Y3WB7 (Cmcm)
functional: r2SCAN with spin–orbit coupling
remark: The undoped crystal's own electrons and holes change the coefficient by 10 μV/K or more up to 10²¹ per cm³ at 300 K, up to 10²¹ at 600 K and up to 10²¹ at 900 K, and the second set's often at heavier doping and lower temperature too. Those values, of which some even have their sign reversed, hang on the overlap, and on giving electrons and holes the same relaxation time. r2SCAN can close a real gap. HSE06 gives these bands no gap
undoped Seebeck coefficient (a, 300 K): -19 μV/K
undoped Seebeck coefficient (a, 600 K): -7 μV/K
undoped Seebeck coefficient (a, 900 K): -7 μV/K
undoped Seebeck coefficient (b, 300 K): -15 μV/K
undoped Seebeck coefficient (b, 600 K): -7 μV/K
undoped Seebeck coefficient (b, 900 K): -11 μV/K

TlNdSe2 (R-3m), electrons in the conduction band
functional: r2SCAN with spin–orbit coupling
Seebeck coefficient at 300 K (doping 1e+18 per cm³): -617 μV/K
Seebeck coefficient at 300 K (doping 1e+19 per cm³): -419 μV/K
Seebeck coefficient at 300 K (doping 1e+20 per cm³): -229 μV/K
Seebeck coefficient at 300 K (doping 1e+21 per cm³): -73 μV/K

alpha-CdP2
functional: DFT (r2SCAN)
band gap's slope at 300 K: -0.45 meV/K
band gap's zero point shift: -75 meV
band gap's shift at 300 K: -170 meV
band gap's change from 0 to 300 K: -95 meV
mean electronic permittivity: 8.80
expt.: CdP2 (tetragonal): electronic permittivity = 8.1 (single crystal, in the basal plane, 300 K, infrared reflectivity oscillator fit)

Sr2CuO2Cl2 (I4/mmm)
functional: DFT (r2SCAN)
net moment: 0.0 μB per atom